| crystal | symmetry | method | formation energy [eV per atom] |
|---|---|---|---|
| GaIn₂Se₃ | Cm | PET-OMat-S+D3(BJ) (machine-learned potential) | -0.50 |